| crystal | symmetry | theory | result |
|---|---|---|---|
| YSc4S5 | Immm | r2SCAN | absorption of a small sphere in water (400 to 700 nm) 59 μm²/μm³; absorption of a small sphere in water (700 to 1350 nm) 3.4 μm²/μm³ |
| orthorhombic intermetallic Fr2PtBi2 | Cmcm, #63 | r2SCAN+rVV10 | formation energy -0.44 eV per atom |